First-principles data

When In7Sc [P4/mmm] is calculated with r²SCAN, the heat of formation is -0.15 eV atom⁻¹.
We ran spin-polarised G0W0@HSE06 on CrCsS2 [R-3m] (start: HSE06) and found that its energy of the lowest unoccupied d state relative to the CBM (G0W0 on HSE06) is 0.00 eV.
When Ba2CoO6Ta [C2/c] is calculated with r2SCAN+U, the net magnetization is 0.00 μB per atom.
We ran r²SCAN on CoLaSi [I41md] (no spin) and found that its calculated density is 6.22 g/cm^3, its cohesive energy is 4.92 eV atom⁻¹ and its density of states at the Fermi level is 0.60 per eV per atom.
When RbC3F [R-3m] is calculated with r2SCAN+rVV10, the atomic volume is 14.9 Å³ per atom.
When zinc cyanamide (ZnCN2) [P3121] is calculated with r2SCAN+rVV10, the bulk modulus is 72 GPa.
We ran r²SCAN on Ba2O6OsSc [R-3m] and found that its heat of formation is -2.75 eV atom⁻¹.
When CrPSe3 [C2/m] is calculated with r2SCAN+rVV10, the site magnetic moment (max.) is 3.09 μB, the net magnetization is 0.34 T, the magnitude of the spin polarisation P at the Fermi energy is 38 % and the energy of the lowest non-ferromagnetic order relative to the ferromagnetic state is 5 meV per magnetic atom.
When BaS4Sc2 [Cmcm] is calculated with r2SCAN+rVV10, the heat of formation is -2.31 eV atom⁻¹.
We ran PBE on Lu2Pt2Sn [P42/mnm] and found that its calculated density is 13.39 g/cm^3, its energy relative to competing phases is 28 meV/atom, its cohesive energy is 5.61 eV atom⁻¹ and its density of states at the Fermi level is 0.47 per eV per atom.
We ran PBE on Ni2Ta3W5 [P4mm] and found that its heat of formation is -0.15 eV atom⁻¹.
We ran r²SCAN on ErInPt2 [P63/mmc] (remark: 4f moments left out) and found that its net magnetization is 0.00 μB per atom.
We ran r²SCAN on WFe4NiAl4 [R-3m] and found that its net magnetization is 0.00 μB per atom.
When O4RbRu [Pnma] (bands: r2scan) is calculated with constrained RPA (on r2SCAN's bands without spin), the on-site Coulomb repulsion U in the frontier d bands from constrained RPA is 4.4 eV, the JH (cRPA, frontier d bands) is 0.22 eV, the U/W (cRPA, frontier d bands) is 9.99 and the interionic electron-transfer cost normalised to the hopping-induced spread of the orbitals is 9.29.
When potassium calcium chloride (KCaCl3) [R-3] is calculated with PBEsol, harmonic, the softest optical mode frequency at q = 0 in GGA-PBEsol (negative if unstable) is 64 1/cm, the PBEsol wavenumber of the highest mode at q = 0 with no LO-TO correction is 249 1/cm, the min ωph(q) over cell-doubling q (PBEsol, < 0 if imaginary) is 22 1/cm, the PBEsol minimum phonon frequency ω_min (negative if imaginary, otherwise set to 0) is 0 1/cm, the maximum phonon frequency (PBEsol) is 294 1/cm and the mean vibrational frequency calculated with the PBEsol functional is 138 1/cm.
When HfSSe [R3m] is calculated with LDA, the heat of formation is -1.46 eV atom⁻¹.
When TaOs [P4/mmm] is calculated with r²SCAN, the atomic volume is 16.0 Å³ per atom.
When CsAu2As [I41/amd] is calculated with r²SCAN, the atomic volume is 39.6 Å³ per atom.
We ran r²SCAN on Mg2FeNi5B2 [P4/mbm] and found that its atomic volume is 10.8 Å³ per atom.
When CaLiN [P4/nmm] is calculated with r²SCAN, the atomic volume is 11.9 Å³ per atom.
We ran r2SCANh on ordered SrHf0.5Ti0.5O3 [R-3] and found that its heat of formation is -3.56 eV atom⁻¹.
We ran r²SCAN on CuO6Pa2 [Immm] and found that its calculated density is 7.74 g/cm^3 and its cohesive energy is 6.82 eV atom⁻¹.
When AgB2LiO4 [I-4] is calculated with r2SCAN+rVV10, the heat of formation is -2.00 eV atom⁻¹.
We ran r²SCAN on Cr2Ge2Lu [I4/mmm] and found that its heat of formation is -0.44 eV atom⁻¹.